gaseous RhF3⁺, doublet, cation of: rhodium trifluoride by ωB97X-D3(BJ) (remark: a ground state's spin is unsure) → harmonic vibrational frequency of mode 1 of 6 (ascending order) 137 cm^-1, harmonic vibrational frequency of mode 2 of 6 (ascending order) 172 cm^-1, harmonic vibrational frequency of mode 3 of 6 (ascending order) 178 cm^-1, harmonic vibrational frequency of mode 4 of 6 (ascending order) 764 cm^-1, harmonic vibrational frequency of mode 5 of 6 (ascending order) 792 cm^-1, harmonic vibrational frequency of mode 6 of 6 (ascending order) 792 cm^-1